Crystal	Space group	System	Method	Remark	Result
trigonal Li2GeSTe2	P3m1	-	r²SCAN+SOC	-	electronic DOS in a window of about ±0.2 eV centered on the Fermi energy 0.481 states/eV per atom
3R-TaSe2	-	at 2 GPa	HISS	-	electronic DOS in a window of about ±0.2 eV centered on the Fermi energy 0.611 states/eV per atom; average band velocity magnitude at E_F 3.479 10⁵ m/s
tetragonal NbRh2Hg	I4/mmm	(001) biaxial strain, ε_∥ = +2%, ε_⊥ = 0	HSE06	-	electronic DOS in a window of about ±0.2 eV centered on the Fermi energy 0.357 states/eV per atom; average band velocity magnitude at E_F 6.448 10⁵ m/s; strain-induced change in total energy 17.27 meV atom⁻¹; average in-plane stress (σ_xx + σ_yy)/2 (tensile > 0) 8.310 GPa
tetragonal PdAuZn	I4mm	-	SOGGA11	-	electronic DOS in a window of about ±0.2 eV centered on the Fermi energy 0.277 states/eV per atom; average band velocity magnitude at E_F 9.409 10⁵ m/s
tetragonal ZrRu4Zn2Ge	P4/mmm	-	AM05	-	electronic DOS in a window of about ±0.2 eV centered on the Fermi energy 0.963 states/eV per atom
tetragonal PdAg3	I4/mmm	-	HSE06	-	electronic DOS in a window of about ±0.2 eV centered on the Fermi energy 0.226 states/eV per atom; average band velocity magnitude at E_F 13.03 10⁵ m/s
orthorhombic MoCuNi2	Pmm2	-	r²SCAN	-	electronic DOS in a window of about ±0.2 eV centered on the Fermi energy 0.959 states/eV per atom; average band velocity magnitude at E_F 2.862 10⁵ m/s; ħω_p (directional average) 4.928 eV; product of resistivity and electron mean free path, averaged over directions 7.644 10⁻¹⁶ Ω m²
Ba2Ag	I4/mcm	-	optB88-vdW	-	electronic DOS in a window of about ±0.2 eV centered on the Fermi energy 1.245 states/eV per atom
tetragonal SrAuZn3	I4mm	-	PBEsol	-	electronic DOS in a window of about ±0.2 eV centered on the Fermi energy 0.503 states/eV per atom; isotropic shear modulus μ (Hill approximation) 19.90 GPa; isotropic Young's modulus in the Voigt–Reuss–Hill (VRH) scheme 54.22 GPa; C11 88.51 GPa; C12 42.13 GPa; C13 61.21 GPa
trigonal TiMoS3Se	P3m1	-	BEEF-vdW	-	electronic DOS in a window of about ±0.2 eV centered on the Fermi energy 0.380 states/eV per atom
NbRe3	P42/mmc	-	vdW-DF3-opt2	-	electronic DOS in a window of about ±0.2 eV centered on the Fermi energy 0.878 states/eV per atom
orthorhombic Ta3NbW2Cu2	Pmm2	-	r²SCAN	-	electronic DOS in a window of about ±0.2 eV centered on the Fermi energy 0.837 states/eV per atom
tetragonal Sc2AuIn	P4/mmm	at 0.5 GPa	r²SCAN	-	electronic DOS in a window of about ±0.2 eV centered on the Fermi energy 0.674 states/eV per atom
rhombohedral Ag4CaAs2	R-3m	using the Ag4CaSb2 cell parameters	r²SCAN+D3(BJ)	-	electronic DOS in a window of about ±0.2 eV centered on the Fermi energy 0.059 states/eV per atom
rhombohedral In2Au3As5	R3m	using the In2Au3Sb5 cell parameters	rev-vdW-DF2	-	electronic DOS in a window of about ±0.2 eV centered on the Fermi energy 0.676 states/eV per atom
orthorhombic Hf2Nb2CN3	Pmmm	using the Hf2Zr2CN3 cell parameters	LDA	-	electronic DOS in a window of about ±0.2 eV centered on the Fermi energy 0.399 states/eV per atom
trigonal LaY2NC2	P-3m1	-1% (0001) biaxial strain	r²SCAN-L	-	electronic DOS in a window of about ±0.2 eV centered on the Fermi energy 1.073 states/eV per atom; strain-induced change in total energy 3.029 meV atom⁻¹; average in-plane stress (σ_xx + σ_yy)/2 (tensile > 0) -2.476 GPa
trigonal MgAu2ZnAl	P3m1	-	PBEsol	-	electronic DOS in a window of about ±0.2 eV centered on the Fermi energy 0.242 states/eV per atom; ħω_p (directional average) 6.153 eV; ħω_p,ab 6.247 eV; intraband plasma energy for polarisation parallel to the c axis 5.960 eV; product of resistivity and electron mean free path, averaged over directions 13.96 10⁻¹⁶ Ω m²; bulk resistivity × MFP, basal plane 13.67 10⁻¹⁶ Ω m²
trigonal IrPt2Al2	P-3m1	at 10 GPa	vdW-DF-cx	-	electronic DOS in a window of about ±0.2 eV centered on the Fermi energy 0.233 states/eV per atom
orthorhombic Ru2PtAl3	Cmmm	-	PBEsol	-	electronic DOS in a window of about ±0.2 eV centered on the Fermi energy 0.271 states/eV per atom; isotropic shear modulus μ (Hill approximation) 122.1 GPa; isotropic Young's modulus in the Voigt–Reuss–Hill (VRH) scheme 308.9 GPa; Poisson's ratio (Voigt–Reuss–Hill average) 0.264; longitudinal sound velocity v_l (polycrystalline) 6.212 km s⁻¹; transverse acoustic velocity v_T in polycrystalline form 3.516 km s⁻¹
Ti4CN3	Cmmm	-	PBEsol	-	electronic DOS in a window of about ±0.2 eV centered on the Fermi energy 0.361 states/eV per atom
EuGe2-type BaSi2	-	-0.75% (11-20) biaxial strain	r²SCAN	-	electronic DOS in a window of about ±0.2 eV centered on the Fermi energy 0.291 states/eV per atom; average band velocity magnitude at E_F 5.693 10⁵ m/s; ħω_p (directional average) 3.546 eV; strain-induced change in total energy 1.077 meV atom⁻¹; average in-plane stress (σ_xx + σ_yy)/2 (tensile > 0) -0.861 GPa
rhombohedral TiNbC2	R3m	using the TiCrC2 cell parameters	PBEsol	-	electronic DOS in a window of about ±0.2 eV centered on the Fermi energy 0.369 states/eV per atom; average band velocity magnitude at E_F 3.834 10⁵ m/s
monoclinic Y2CuGa3	Cm	-	r²SCAN	doubtful	electronic DOS in a window of about ±0.2 eV centered on the Fermi energy 0.519 states/eV per atom